Calculated properties

crystal  space group  case  functional  ionization potential [eV]
Ruddlesden-Popper Ba₃Zr₂S₇(100) slab  I4/mmm  terminated by Ba₃Zr₂S₇ over Ba₃Zr₂S₇, from the bulk band edges  r2SCAN+rVV10  4.96
AgCuZrTe3  C2/m  (100) surface, ending in Cu over Te, from the bulk band edges  r2SCAN+rVV10  4.80
BaVN₂(021) slab  Cmce  terminated by Ba over N, from the bulk band edges  r²SCAN  2.25
Sr₃Al₂As₄(001) slab  C2/c  terminated by half a layer of Sr over AlAs, from the bulk band edges  r2SCAN+rVV10  3.64
Ba2Re6S11  R-3c  (01-12) surface, ending in half a plane of S over BaS, from the bulk band edges  r²SCAN  4.51
La3Ga5HfO14  P321  (10-10) surface, ending in O over GaO, from the bulk band edges  HSE06  7.65
chromium(III) carbodiimide(10-11) slab  R-3c  terminated by N over CN, from the bulk band edges  r²SCAN  6.51
RbLi6(BO3)2F  Pnma  (031) surface, ending in 0.5 F (out of Li2B2O2F) over half a plane of Rb, 0.5 Li (out of 2 Li), 1.5 Li (out of 2 Li), half a plane of Rb, O, LiO, O, Li2B2O2F0.5 (out of Li2B2O2F) and LiO, from the bulk band edges  r²SCAN  5.24